We ran rev-vdW-DF2 on MoO2Br2 adsorbed on Mo(110) and found that its zero-point energy change on adsorption is -0.01 eV, its net Bader charge on the adsorbate is -2.31 e, its work function change on adsorption (one adsorbate per 1.12 nm²) is -0.33 eV and its highest harmonic wavenumber of the adsorbate is 513 cm-1.
When SiCl(CH3)3 adsorbed on Co(0001) is calculated with rev-vdW-DF2, the zero-point energy change on adsorption is 0 eV, the net Bader charge on the adsorbate is -0.01 e, the work function change on adsorption (one adsorbate per 0.85 nm²) is -1.31 eV and the highest harmonic wavenumber of the adsorbate is 3030 cm-1.